First-principles data

Formula; Symmetry; Case; Method; Remark; Result
sapphire (Al2O3); -; nearest-neighbor Va_Al–Hf_Al pair, charge -3, spin 1/2, about C1 symmetry, nucleus: Al with 6 O at 1.85 to 2.01 Å, 3.62 Å from the atom with the most spin; PBEsol on HSE06 geometries; the isotropic part lacks core polarization; "²⁷Al Fermi contact coupling A_iso 19.0 MHz; b(²⁷Al) = (A_∥ − A_iso)/2 1.55 MHz"
(101) surface of α-cristobalite SiO2 with 4.9 Q³ silanols/nm²; -; "band of the C-C stretch of CH3 bonded to C (mixed with the torsion of OH bonded to Si; the lower in wavenumber of 2 such; one mode per cell) at the reacting site after the step O-HfCl3* + tBuOH → O-HfCl2(OtBu)* + HCl (earlier: HfCl4 binds at O-H and loses Cl as HCl), simulation cell of 1.6 nm²"; DFT (PBEsol); "not checked against measurements; the product may have lower forms"; IR band intensity per simulation cell (electric field along the surface normal) 2.6 km/mol
ferroelectric orthorhombic HfO2; -; nearest-neighbor Zr_Hf–Si_Hf pair, charge -1, spin 1/2, about C1 symmetry, nucleus: O with 1 Si at 1.69 Å, 1 Hf at 2.08 Å and 1 Zr at 2.26 Å, 1.69 Å from the atom with the most spin; r2SCAN on HSE06 geometries; the electron may be partly the host's own; "¹⁷O nuclear quadrupole coupling e²Qq/h -3.45 MHz; net spin within the atom's Voronoi cell 0.036 electrons"
4H-SiC; P6_3mc; nearest-neighbor C_i–Mg_Si pair, 4H polytype, charge +1, Cs symmetry, local vibrational mode: the 7th highest of 8, mostly of atoms other than the defect's C and Mg, in a phonon gap; DFT (r2SCAN); -; fractional contribution to the mode kinetic energy from one C neighbor 1.52 Å from the defect's C 0.03